DFT results

We ran DFT (PBEsol) on a nanosheet of 3R-MoS2 (R3m) (5-layer stack) and found that its effective mass of electrons is 0.71 m_e.

We ran DFT (PBEsol) on the V_Al^× defect (site 3 of 5) in GaAl5P6 (P3m1) (36 atoms per supercell) and found that its average nearest-neighbor outward relaxation at the defect site is -0.169 Å and its largest displacement of a host atom is 0.193 Å.